Calculated properties

Q: What does transition-state theory on rev-vdW-DF2//r2SCAN+rVV10 give for the reaction CH3O3S* + H2 → MeSO3H + H* at a full inhibitor layer of methanesulfonic acid (bound by MeSO3H + OH* → CH3SO3* + H2O; 3.4 per nm²) on a-SiO2 with a surface OH coverage of 4.1 per nm² (1.45 nm² surface unit cell, gas-phase pressure of 10 Pa) (remark: r2SCAN+rVV10 missed its lab check on layers' densities and losses; one patch of a glass that a learned potential made; the loss may only thin the layer; the slab has a lower form)?
A: The lg(r_net / s⁻¹) per site, competing pathways excluded, T = 150 °C is -18.0, the lg(r_net / s⁻¹) per site, competing pathways excluded, T = 250 °C is -14.1, the lg(r_net / s⁻¹) per site, competing pathways excluded, T = 350 °C is -11.5 and the lg(r_net / s⁻¹) per site, competing pathways excluded, T = 450 °C is -9.6.